| Formula | Space group | Method | Result |
|---|---|---|---|
| hexagonal Na3Sr3P2Sb | P-62m | vdW-DF2 | polycrystalline shear modulus in the Voigt-Reuss-Hill approximation 25.85 GPa; E_VRH 62.05 GPa; single-crystal elastic constant C11 65.07 GPa; single-crystal elastic constant C12 16.23 GPa; single-crystal elastic constant C13 18.01 GPa |
| tetragonal HfZr2As4 | I-42d | rev-vdW-DF2 | calculated energy gap 0.00 eV |